DFT results

Within PBEsol+DMFT, Pb$_2$Ti$_6$O (P$\bar{3}$m1) is found to have a theoretical band gap of 0.00 eV.